* HgLi$_{2}$SSe$_{3}$Sn in Cm: HSE06 average electron effective mass 0.18 m0
* Cd$_{7}$STe$_{6}$ in R3m, (0001) biaxial strain, ε = +0.5%: r2SCAN calculated minimum direct band gap 0.804 eV
* BiHfSc in I4/mmm: PBEsol calculated energy gap 0.00 eV
* Pd$_{2}$Se$_{3}$ in R$\bar{3}$: r2SCAN heat of formation -0.30 eV atom⁻¹
* Ir$_{8}$Ni in I4/mmm, (110) biaxial strain, ε = -1%: SevenNet-l3i5 (machine-learned potential) strain energy per atom 3.049 meV/atom, average in-plane stress (tensile positive) -3.461 GPa
* BaHg$_{2}$P$_{2}$Sr in P$\bar{3}$m1: MACE-MPA-0 (machine-learned potential) frequency of the lowest Γ-point optical mode (negative values denote imaginary frequencies) 20.25 cm^-1
* Hf$_{3}$NiRh$_{4}$ in P4/mmm: WC (remark: doubtful: the average over energy may be far from the value at the Fermi level itself, and can even change the other way) average DOS within approximately ±0.2 eV of the Fermi level 0.416 states/eV per atom
* Ru2NiSi2 in I4mm: MACE-MPA-0 (machine-learned potential) frequency of the lowest Γ-point optical mode (negative values denote imaginary frequencies) 89.60 cm^-1
* Ba2Sr2SiGe in P-4m2, #115: HSE12s (remark: doubtful) orientationally averaged effective hole mass (harmonic average) 0.614 m0
* AgHg$_{2}$InS$_{2}$Se$_{2}$ in Pc: PET-OMat-S (machine-learned potential) modulus of rigidity (Hill average) 15.35 GPa, E$_{Hill}$ 41.41 GPa, frequency of the highest optical mode at Γ in the computed cell 275.2 cm^-1, relative energy E$_{rel}$ (reference: Fmm2 ordering) -1.620 meV/atom, VRH Poisson's ratio 0.349, longitudinal wave speed c$_{L}$ in a polycrystal 3.246 km s⁻¹
* La$_{3}$O$_{6}$Sc$_{2}$Y in C2/m, under uniaxial strain of +1% in the [001] direction: r2SCAN cell volume per atom 20.0 Å³/atom
* CrO in P4$_{2}$/mmc, constrained to the CuO lattice: r2SCAN average nearest-neighbor distance 1.936 Å, mean distance d$_{avg}$ of the 4 nearest atoms from the Cr site 1.936 Å
* Cl$_{5}$Cs$_{2}$Rh in P4/mmm: SCAN+rVV10 average DOS within approximately ±0.2 eV of the Fermi level 0.505 states/eV per atom, largest atomic spin magnetic moment 0.195 μ_B
* CuInSSe in Cc: PET-OMat-S (machine-learned potential) cell volume per atom 23.5 Å³/atom
* Be$_{2}$HgSe$_{5}$Zn$_{2}$ in R3m, under uniaxial strain of -0.75% in the [11$\bar{2}$0] direction: PBEsol average electron effective mass 0.11 m0
* Ge$_{2}$N$_{4}$Si in I$\bar{4}$2d, under uniaxial strain of +2% in the [001] direction: evGW0@PBEsol photon energy at which the absorption coefficient reaches 10 μm⁻¹ 5.926 eV, power reflection coefficient at 589 nm 12.96 %, n at 589 nm 2.125, 589 nm extinction coefficient 0.000, n at 193 nm 2.604, 193 nm extinction coefficient 0.234